When H interstitial in amorphous In-Ga-Zn-O (In:Ga:Zn = 3:2:1) (no. of sampled sites that can trap electrons: 32, Fermi level position: CBM) is calculated with r²SCAN (remark: a learned potential made the glass), the proportion of sites with equilibrium charge state +1 is 100 %.

We ran r²SCAN on interstitial hydrogen in amorphous Ga2O3 (no. of sampled sites that can trap electrons: 32, Fermi level position: CBM) (remark: a learned potential made the glass) and found that its proportion of sites with equilibrium charge state +1 is 94 % and its proportion of sites with equilibrium charge state -1 is 6 %.